Simulation summary

r2SCAN+D3(BJ) gives RuO4 (space group C2/c, monoclinic) (biaxially strained by +0.75% in the (100) plane) an average volume per atom of 15 Å³ per atom.

PBEsol gives Hg3SeTe2 (space group P3m1, trigonal) (with the lattice vectors of Cd3SeTe2) an avg. NN distance r_NN of 2.717 angstrom and a mean Hg-site bond distance (CN = 4) of 2.747 angstrom.

HSEsol gives dolomite-type CaB2SnO6 a calculated E_g of 5.4 eV.

PBE gives rhombohedral KNbO3 (+0.5% uniaxial strain parallel to [11-20]) a lowest optical-branch frequency at the BZ center (negative for an imaginary mode) of 172.3 1/cm, an average high-frequency dielectric constant of 5.120 and a long-wavelength index of refraction (isotropic average) of 2.263. As measured, unstrained KNbO3 (Amm2) has an electronic permittivity of 4.69 and a refractive index of 2.3.

r2SCAN predicts that HgSnGeO (space group R3m, rhombohedral) has a DOS within ~0.2 eV of E_F of 0.144 states/eV per atom.

PBEsol gives TiTa (space group P-6m2, hexagonal) a DOS within ~0.2 eV of E_F of 1.536 states/eV per atom and a ⟨v_F⟩ of 3.051 10⁵ m/s.

LDA gives Zn3S2Se (space group Cc, monoclinic) (-1.6% uniaxial strain parallel to [100]) an a-axis length of 6.475 angstrom, a length of lattice vector b of 11.48 angstrom, a cell parameter along the c axis of 6.563 angstrom, a density of 4.872 g cm⁻³, an avg. NN distance r_NN of 2.300 angstrom and a min. Zn–1NN distance of 2.276 angstrom.

PET-OMat-S (machine-learned potential) predicts that CeZr (space group R-3m, rhombohedral) (remark: without LO-TO splitting) has a highest-frequency Γ mode without LO–TO splitting of 122 1/cm.